Simulation summary

DFT-r2SCAN gives an O atom (bonded to 2 In and 1 Zn; 2.62 Å from the defect) at an O vacancy (charge +2; the missing O was bonded to 1 In and 2 Ga; nearest metals In at 2.1 Å, Ga at 2.6 Å, Ga at 2.6 Å, In at 3.3 Å and Zn at 3.4 Å) in InGaZnO4 in a low-density amorphous state at 5.53 g/cm³ (remark: such values missed their lab check; a learned potential made the glass; the sign means little, as η is near 1) a C_Q(¹⁷O) of -4.37 MHz and a ηQ of 0.98.